We ran optB88-vdW//rev-vdW-DF2 on splitting of CHCHCH* into co-products C2H2* and CH* on the (100) face of rhodium (remark: not checked against measurements) and found that its reaction energy at infinite separation of the adsorbed species is -0.60 eV.